DFT results

We ran HSE06 hybrid DFT on In substituting for Sn in K₂TiSnO₆ (space group P4mm) (1 in 4) and found that its substitutional energy is 2.3 eV.

We ran r2SCAN meta-GGA on VNiSi (space group P3m1) and found that its electronic density of states near the Fermi level (within about 0.4 eV) is 0.571 states/eV per atom, its spin polarization around the Fermi energy is 3.68 % and its maximum site-projected spin moment is 1.026 μ_B.